Simulation summary

Compound & Symmetry & System & experiment & Functional & Remark & Result \\
\hline
BaPbTi2O6 & Pmm2 & +1.5% shear strain between [001] and [010] & - & PBEsol & - & calculated smallest direct gap 2.129 eV \\
GeSiO2S2 & C2 & - & - & SevenNet-l3i5 (machine-learned potential) & - & bulk modulus 30 GPa \\
CsCl-type CsH & Pm-3m & +2.25% shear strain between [110] and [001] & - & PBE & - & static dielectric constant 18 \\
Fe-Co-Ni compound Fe7Co5Ni2 & P2/m & +2% uniaxial strain along [001], other dimensions held & - & PBEsol & - & density of states within about 0.4 eV of the Fermi level 0.887 states/eV per atom; spin polarisation near the Fermi level -64.13 %; largest spin moment on one atom 2.709 μB; energy relative to the unstrained cell 3.455 meV/atom; uniaxial stress, positive in tension 5.373 GPa \\
HfTiN2 & P-6m2 & - & - & PBE & doubtful & mean Fermi velocity 3.972 10⁵ m/s \\
GaSrGeH & P3m1 & -1% biaxial strain in the (10-10) plane & - & PET-OMat-S+D3(BJ) (machine-learned potential) & without LO-TO splitting & highest zone-center phonon 1169 cm⁻¹ \\
Pb2Bi2Te5 & P-3m1 & - & a = 4.46, c = 17.5 Å (hexagonal); Pb2Bi2Te5 (Pb2Bi2Se5 type, P-3m1): density 8.1 g/cm³ (film, from lattice parameters, electron diffraction) & rVV10 & - & lattice constant a 4.549 Å; lattice constant c 18.39 Å; density 7.405 g/cm³; mean distance to the nearest neighbour 3.131 Å \\
Ni-Ag-Cu compound Ni2Ag3Cu11 & P3m1 & - & - & LDA & - & calculated band gap 0.0 eV \\